Calculated properties

We ran the learned potential PET-OMATPES, at its own relaxed structure and not DFT's on CaMnSeO4 [P63] and found that its volume V after geometry optimisation with a machine-learned force field is 14.71 Å^3/atom, its E_f (MLIP energies, MLIP-relaxed geometries) is -1.851 eV/atom and its formation energy with respect to competing phases, with relaxations and energies from the same ML interatomic potential is 253 meV per atom.